First-principles data

With MACE-MPA-0+D3(BJ) (machine-learned potential), we obtain for In4SeS3 (Cm) a bulk modulus B of 36 GPa.
With MACE-MPA-0 (machine-learned potential), we obtain for orthorhombic Li2CdI4 (Cmmm) a bulk modulus B of 16 GPa.
Calculations on orthorhombic LaCo2PtAl2 (Cccm) with r²SCAN yield a bulk modulus B of 140 GPa.
With r²SCAN, we obtain for tetragonal tantalum arsenide (TaAs) (I41md) a bulk modulus B of 188 GPa.
Calculations on tetragonal TiAg2In (P4mm) with PET-OMAD-S (machine-learned potential) yield a bulk modulus B of 104 GPa.
With optB88-vdW, we obtain for cubic VAu3 (Pm-3m) a bulk modulus B of 136 GPa.
Calculations on tetragonal ordered Rb0.5K1.5Po (P-4m2) with PET-MAD-S 1.6 (machine-learned potential) yield a bulk modulus B of 12 GPa.
With vdW-DF3-opt2, we obtain for hexagonal RbBaCO3F (P-6m2) (remark: doubtful: the cell is unstable against strain in DFT) a bulk modulus B of 42 GPa.
Calculations on orthorhombic CaLaSi2 (Amm2) with HSE yield a bulk modulus B of 65 GPa.
With PET-MAD-S 1.6 (machine-learned potential), we obtain for tetragonal ordered LiBr0.2I0.8 (I4/mmm) a bulk modulus B of 21 GPa.
Calculations on monoclinic ScBrI2 (Cm) with rVV10 yield a bulk modulus B of 10 GPa.
Calculations on tetragonal Ga4SnSb2S (I-42m) with GGA-PBEsol yield a bulk modulus B of 51 GPa.
With BLYP, we obtain for cubic CaAl2La (Fm-3m) a bulk modulus B of 38 GPa.
With rVV10, we obtain for trigonal TaMoSSe3 (P3m1) a bulk modulus B of 50 GPa.
Calculations on trigonal BaLaZnIn3 (P3m1) with MACE-MPA-0 (machine-learned potential) yield a bulk modulus B of 30 GPa.
With PET-OMAD-S (machine-learned potential), we obtain for tetragonal MgBeGe2As4 (I-4) a bulk modulus B of 61 GPa.